With r²SCAN with HSE06 band edges, we obtain for Cl on S's site in Ag2TeS3 (Cc) (site 4a at 0.26 0.46 0.68) a unpaired electrons (charge +1) of 0.00, a unpaired electrons (charge 0) of 1 and a unpaired electrons (charge -1) of 0.00.
With r²SCAN+rVV10 with HSE06 band edges, we obtain for F on the O site in C₉H₅CrNO₄ (P2₁/c) (site 4e at 0.45 0.62 0.05) a unpaired electrons (charge 0) of 1 and a unpaired electrons (charge -1) of 0.00.
Calculations on a Pd self-interstitial in Pd₃Rb₂Se₄ (Fddd) with r²SCAN+rVV10 with HSE06 band edges (remark: further charges may be stable) yield a unpaired electrons (charge +1) of 1 and a unpaired electrons (charge 0) of 0.00.
Calculations on a Li interstitial defect in magnesium diselenite (MgSe₂O₅) (Pbcn) with r²SCAN with HSE06 band edges (remark: further charges may be stable) yield a unpaired electrons (charge +1) of 0.00 and a unpaired electrons (charge 0) of 1.
With r²SCAN with HSE06 band edges, we obtain for Sb vacancy in Pa3Rh3Sb4 (I-43d) a unpaired electrons (charge +2) of 1.
With r²SCAN+rVV10 with HSE06 band edges, we obtain for N on the Se site in NaCl-type strontium monoselenide a unpaired electrons (charge +2) of 1, a unpaired electrons (charge +1) of 2, a unpaired electrons (charge 0) of 1 and a unpaired electrons (charge -1) of 0.00.
Calculations on a Cl-on-F antisite defect in matlockite-type strontium chloride fluoride (P4/nmm) with r²SCAN with HSE06 band edges (remark: further charges may be stable) yield a unpaired electrons (charge +1) of 1 and a unpaired electrons (charge 0) of 0.00.
Calculations on a vacant Ag site in Ga₂Zn₃CdAg₂S₈ (P1) (site 1a at 0 0 0) with r²SCAN with HSE06 band edges (remark: further charges may be stable) yield a unpaired electrons (charge 0) of 1 and a unpaired electrons (charge -1) of 0.00.